Task: estimate the PET-OMat-S (machine-learned potential) result for a neutral Sc vacancy defect (VSc) (site 1 of 2) in tetragonal N5 Sc4 Ti1 (space group I4/mmm, No. 139) (50-atom cell, from the pure elements).
Answer: formation energy 5.9 eV

Q: What does DFT (PBEsol) give for MgLaNi2P2 (space group P-3m1)?
A: The density of states within about 0.2 eV of the Fermi energy is 0.479 states/eV per atom, the Voigt–Reuss–Hill shear modulus is 62.49 GPa, the VRH Young's modulus is 160.5 GPa, the c11 is 246.0 GPa, the c12 is 80.49 GPa and the c13 is 91.25 GPa.

Q: What does HSE06 hybrid DFT give for trigonal Br6 Ge1 Sc1 Tl1 (space group P312, No. 149)?
A: The calculated bandgap energy is 3.7 eV.

Q: What does HSE06+D3(BJ) give for Bi substituting for Se (site 2 of 3) in In4Se3S (space group P-6m2) (1 in 18)?
A: The calculated maximum gap around the Fermi energy is 0.944 eV and the calculated occupied-unoccupied gap is 0.000 eV.